{"formula": "Fe6IrGa", "sg": "R-3m", "case": "neutral Fe vacancy (next to 4 Fe, 3 Ga and 1 Ir), 32-atom cell, from the pure elements", "xc": "r²SCAN+rVV10", "formation energy [eV]": 1.5}
{"formula": "Ca3PtAl3Sn2", "case": "slab model of the (10-10) surface, about 12 Å thick, orientation given in the ordered crystal's axes, with magnesium in place of the outermost calcium", "xc": "HSE", "calculated band gap [eV]": 0.0}
{"formula": "ordered Ag2HgSi0.5Ge0.5S4", "sg": "Pm", "xc": "MS0", "onset of strong absorption (10 per μm) [eV]": 2.356, "reflectance at 589 nm [%]": 24.23, "refractive index at 589 nm": 2.907, "extinction coefficient at 589 nm": 0.286, "refractive index at 193 nm": 2.173, "extinction coefficient at 193 nm": 1.415}
{"formula": "Au3TaSe4", "sg": "P-43m", "xc": "GGA-PBEsol", "remark": "doubtful", "mean electronic relative permittivity": 8.703, "long-wavelength refractive index (mean over directions)": 2.950}
{"formula": "Ir5Pt(100)", "sg": "Cmmm", "case": "film 7.7 angstroms in thickness", "xc": "HSE", "remark": "doubtful", "density of states within about 0.2 eV of the Fermi level [states/eV per atom]": 1.103}
{"formula": "TiCo4Cu", "sg": "F-43m", "case": "zinc dopant on a copper site (Zn_{Cu}), substitution level 1/4", "xc": "PBEsol+DMFT", "largest lasting moment of a d shell in the paramagnet [μB]": 0.451, "largest instantaneous moment of a d shell [μB]": 1.626}
{"formula": "ordered K0.5Na0.5TcCl6", "sg": "R-3m", "xc": "DFT-LDA", "remark": "doubtful: it includes the strain energy of another functional's geometry", "energy of mixing from KTcCl6 and NaTcCl6 in the R-3m structure [meV/atom]": -30.26}
{"formula": "La3SnO3", "sg": "P-1", "case": "sulfur dopant on an oxygen site (S_{O}) (site 3 of 3), substitution level 1/12", "xc": "BEEF-vdW", "remark": "doubtful", "density of states within about 0.4 eV of the Fermi level [states/eV per atom]": 0.240}
{"formula": "LaCoGe2(001)", "sg": "Cmcm", "case": "film 12.6 angstroms in thickness", "xc": "DFT-LDA", "work function [eV]": 3.9}
{"formula": "Ni4CuAl5(101)", "sg": "P4/mmm", "case": "film 8.5 angstroms in thickness", "xc": "r²SCAN", "mean distance to the nearest neighbour [Å]": 2.432, "distance between the film's outermost nuclei [Å]": 8.002, "shortest distance between two atoms [Å]": 2.356}
{"formula": "Pu4BiSb3", "sg": "Pm-3m", "xc": "PBEsol+SOC", "density of states within about 0.4 eV of the Fermi level [states/eV per atom]": 2.720, "largest spin moment on one atom [μB]": 4.653, "largest orbital moment on one atom, in size [μB]": 3.009, "energy of mixing from PuBi and PuSb in the Fm-3m structure [meV/atom]": 5.011}
{"formula": "CuGaSnSiO6", "sg": "R3", "xc": "DFT-LDA", "density of states within about 0.4 eV of the Fermi level [states/eV per atom]": 0.442}